According to GGA-PBEsol, AlCu2Ag(110) [P4mm] (10.9 Å film) has a workfunction of 4.7 eV. At the GGA-PBEsol level, In2PdRhLa(100) [P4/nmm] (4.5 Å film) shows a workfunction of 3.5 eV. According to LDA, a film, in (100) orientation, of Nb2HfSi2 (about 10 Å thick (on the ordered crystal's own axes)) has a workfunction of 4.4 eV. According to WC, the (110) surface of PtGe2 [Pnnm] (8.5 Å film) has a workfunction of 4.2 eV. According to r²SCAN, SnNbTi2(110) [Ama2] (4.3 Å film) has a workfunction of 3.9 eV. At the HSE level, Rh4Sc5La(110) [P4/mmm] (9.1 Å film) shows a workfunction of 3.7 eV. At the HSE level, SnPd(11-20) [P63/mmc] (4.1 Å film) shows a workfunction of 4.7 eV. According to HSE, the (11-20) surface of AuAg4In [P3m1] (5.9 Å film) has a workfunction of 4.2 eV. At the r²SCAN level, the (11-20) surface of SrPdSb [P-6m2] (11.3 Å film) shows a workfunction of 3.9 eV. At the HISS level, bismuth replacing sulfur (Bi_S) (next to 3 Pt) in a sheet of Pt3VS2Se6 (1 in 6) (remark: doubtful: this k-mesh is coarse for a metal) shows a workfunction of 5.9 eV. At the HSE level, pyrite-type rhodium dioxide(111) (8.3 Å film) shows a workfunction of 7.1 eV. At the r2SCAN+D3(BJ) level, a 2D sheet of zirconium ditelluride (ZrTe2) [R-3m] (2 layers) shows a workfunction of 5.0 eV. At the LDA level, a (001) film of HfNb6Mo2 (about 9 Å thick (on the ordered crystal's own axes), with V for the outermost Nb) shows a workfunction of 3.4 eV. At the HSE level, the (010) surface of Sc3TaNb2C6 [C2/m] (9.5 Å film) shows a workfunction of 3.5 eV. According to r²SCAN, CrHf2N3(001) [I4/mmm] (6.6 Å film) has a workfunction of 2.3 eV. According to WC, NbRb2Cl6(111) [Fm-3m] (11.5 Å film) (remark: doubtful) has a workfunction of 3.9 eV. According to OFR2, the (010) surface of RuSb [Pnma] (9.5 Å film) has a workfunction of 4.5 eV. According to HSE, BiSnInMg(110) [P4mm] (7.3 Å film) has a workfunction of 4.1 eV. According to PBEsol+D3(BJ), a neutral gallium vacancy defect (Vac_Ga) (site 7 of 8) in a sheet of Ga4Te2SeS (32-atom cell) (remark: doubtful) has a workfunction of 5.5 eV. At the r2SCAN+rVV10 level, NiNb8(100) [I4/mmm] (4.8 Å film) shows a workfunction of 3.8 eV. According to BLYP, the (001) surface of Sr2AlO4 [I4/mmm] (12.4 Å film) has a workfunction of 3.5 eV. According to HSE, SnAu2In2(0001) [P-3m1] (12.8 Å film) (remark: doubtful) has a workfunction of 4.0 eV. At the PBEsol+SOC level, NiCo3Mn4(110) [P4/mmm] (4.0 Å film) shows a workfunction of 4.1 eV. At the r²SCAN level, a (100)-oriented surface of lanthanum monogermanide (LaGe) [Cmcm] (6.8 Å film) shows a workfunction of 3.4 eV. At the HSE level, SnNi2Hf2(101) [P42/mnm] (9.7 Å film) shows a workfunction of 3.8 eV. According to LDA, GaCu2Ca2(100) [Immm] (6.3 Å film) has a workfunction of 2.7 eV. According to HSE, AgAuCa6(100) [I4/mmm] (10.4 Å film) has a workfunction of 2.8 eV. According to r²SCAN, a film, in (010) orientation, of CoFeSi (about 7 Å thick, with Zr for the outermost Co) (remark: doubtful) has a workfunction of 3.6 eV. At the r²SCAN level, CuIr2O6(100) [P42/mnm] (4.5 Å film) shows a workfunction of 6.4 eV. According to LDA, B2 TlLa(110) (5.5 Å film) has a workfunction of 3.3 eV. According to r2SCAN+SOC, MoTa5(10-10) [P-3m1] (4.0 Å film) has a workfunction of 4.1 eV. At the HSE12s level, RhIr2La4(110) [C2/m] (12.2 Å film) shows a workfunction of 2.6 eV.